Computed values

Within r²SCAN+rVV10, Y-doped layered hexagonal Al₀.₇₅Sc₀.₂₅N (16.7% of cation sites, layers held flat) (in-plane cell vectors of the wurtzite phase's (0001) plane scaled by +3% biaxial strain, one special quasi-random Al₂₈Sc₁₂Y₈N₄₈ cell) (remark: not checked against measurements) is found to have a film energy relative to the wurtzite-type film of 100.4 meV per formula unit.